Calculated properties

* α-cristobalite SiO2(101) with 4.9 single silanols per nm², Hf atom (in H5HfO3Si; bonded to 3 O, and to 2 O of the surface) of the adsorbed product of the step Hf-O-H* + SiH3(NiPr2) → Hf-O-SiH3* + HNiPr2 (earlier: HfCl4 binds at O-H and loses Cl as HCl, then H2O replaces the grafted group's Cl with OH, releasing HCl (three times)), coverage 0.61 per nm²: HSE06 ΔSCF on r2SCAN+rVV10 geometries (remark: its lab check passed, but had no case like this; its calibration, in a metal, may not carry over; the product may have lower forms; less sure for a transition metal in a compound) hafnium 4f7/2 ionisation energy referred to the adsorbate-free surface's vacuum level after calibration against a single measured line 22.78 eV
* the second transition state in the aqueous cleavage of the Zr-O bond of ZrF3-OZr(OH)3 (a cluster model of ZrO2) by HF2⁻, 3 further explicit waters, etchant at 1 mol/L, a path on which the metal first binds the new group; at this point: Zr-F forms and H transfer: B3LYP-D4/C-PCM r(Zr–O_leaving) 1.966 Å, magnitude of the imaginary wavenumber 57 cm-1, r(Zr–F, forming) 3.236 Å, angle θ between the incipient bond and the bond to the leaving group (LG) 68 degrees
* the gas-phase reaction TiH2 → TiH + H: a collision-limit estimate on ωB97M(2)//PBE0-D3(BJ) (remark: not checked against measurements) upper bound on log10(k∞/s⁻¹) at 200 °C -13.4, upper bound on log10(k∞/s⁻¹) at 300 °C -8.3, upper bound on log10(k∞/s⁻¹) at 400 °C -4.7
* gas-phase reaction Zn(C2H5)Cl → ZnHCl + C2H4: RPBE//PBE0-D3(BJ) (remark: not checked against measurements) enthalpy of reaction at 298 K 90.7 kJ mol⁻¹
* missing O atom near the interface of amorphous HfO₂ with amorphous In₃GaZn₂O₈, layer: amorphous In₃GaZn₂O₈, distance from interface 1: 0.5 Å, bonded atoms: 1 Ga + 1 Hf + 1 Zn: HSE (remark: one site in one model) total spin moment in charge state +1 1 μ_B, min. Ga-Zn distance across vacancy (charge state +1) 2.92 Å, largest local magnetic moment by Hirshfeld analysis, on Ga, charge state +1 0.31 μ_B
* the reaction HCl* → Cl* + H* on Si-terminated Mo3Si(110): RPBE//rev-vdW-DF2 (remark: not checked against measurements) reaction energy for separately adsorbed reactants and products -0.72 eV
* Rh (Fm3̄m, no. 225), substitutional Pb on the Rh site at the (111) intrinsic stacking fault: RPBE on r2SCAN geometries (remark: not checked against measurements) ΔE_seg (site adjacent to the fault plane, nearest position, negative = segregation favored) -0.086 eV
* CCCCC(a) → CCC(a) + C2(a), CoAl(110), Al/Co termination: harmonic transition-state theory on rev-vdW-DF2 (remark: this method missed its lab check on barriers; the program warned about an electronic state) log10 of the site-normalized backward rate constant in s⁻¹ at unit coverages, 300 °C 1.8
* reaction MoH2Cp2(g) + 2 NH3(g) → Mo(s) + 4 C2H4(g) + 2 HCN(g): RPBE//rev-vdW-DF2 (remark: this method missed its lab check, putting depositions too far uphill) electronic contribution to the reaction energy 2.99 eV, free energy of reaction, ΔG_r, at 200 °C and a partial pressure of 1 bar for each gas 0.18 eV, free energy of reaction, ΔG_r, at 300 °C and a partial pressure of 1 bar for each gas -0.37 eV, free energy of reaction, ΔG_r, at 400 °C and a partial pressure of 1 bar for each gas -0.91 eV
* amorphous In-Ga-Zn oxide (In:Ga:Zn = 4:2:3), Zn atom (neighbours O at 1.87, 1.97, 2.03 and 2.05 Å; nearest metal Zn at 2.76 Å), defect-free, quenched sample 2: r²SCAN (remark: not checked against measurements; a learned potential made the glass) Zn 1s binding energy shift in the initial-state approximation, relative to the Zn mean in the pristine film 0.08 eV
* gas-phase dissociation ZrCl3(OCH2CF3)⁺ (rearranged) → ZrCl2(OCH2CF3)⁺ (rearranged) + Cl: ωB97M-V//ωB97X-D3(BJ) (remark: not checked against measurements) reaction energy for dissociation at 0 K 1.22 eV
* gas-phase reaction Al(C2H5)2(MeCp) → Al(C2H5)(MeCp)(CH2) + CH3: a collision-limit estimate on ωB97M(2)//PBE0-D3(BJ) with Lindemann falloff (remark: not checked against measurements) log k upper limit (base 10, k in s⁻¹) at 300 °C and 100 Pa N₂ -12.7
* monoclinic HfO2 (P21/c), C on O's site next to C on O's site, in its lowest form at each charge: HSE (remark: the supercell may bias an open shell's anisotropy; not checked against measurements) lowest principal value of the force dipole tensor at defect charge q = +1, Fermi level at the top of the valence band (positive when it dilates the crystal) -1.9 eV, intermediate principal component of the defect elastic dipole in charge state +1, Fermi energy at the valence-band maximum, positive for a defect that expands the host 1.9 eV, largest eigenvalue of the defect force-dipole tensor at charge +1, with the Fermi level at the valence band edge (positive when the defect expands the lattice) 7.9 eV
* antipolar orthorhombic (Pbca) Hf₀.₅Zr₀.₅O₂ doped with 12.5 cat.% Bi, charge-compensated by oxygen vacancies on 3.12% of the O sites, cell and ions relaxed to zero stress, single Hf₁₄Zr₁₄Bi₄O₆₂ SQS cell: r2SCAN+rVV10 V per cation 34.34 Å^3
* Ir(CH₂CHCH₂)₂(CH₂CHCH)* dissociation into Ir(CH₂CHCH₂)₂* and CH₂CHCH* on Ir(111): rev-vdW-DF2 (remark: this method puts whole depositions too far uphill) reaction energy for separately adsorbed reactants and products -0.50 eV
* clean TiN(100) versus NH₂/NH-terminated amorphous Si₃N₄ (4.3 and 4.3 nm⁻², respectively), initial uptake of RuO4 after the inhibitor trichloro(propyl)silane (100 Pa; a layer with a one-molecule gap in each cell wherever it stays), under 10 Pa of precursor: transition-state theory on optB88-vdW//r2SCAN+rVV10 (no better than guessing on published processes) (remark: r2SCAN+rVV10 missed its lab check on sticking probabilities; first steps on ideal surfaces, not a film's selectivity; one patch of a glass that a learned potential made; the slab has a lower form; this approach missed its lab check on selectivity; uptake on Si3N4 is rough; uptake on TiN(100) may be too high) base-10 logarithm of the TiN(100)-to-Si₃N₄ uptake rate ratio at 150 °C 9.7, base-10 logarithm of the TiN(100)-to-Si₃N₄ uptake rate ratio at 250 °C 9.5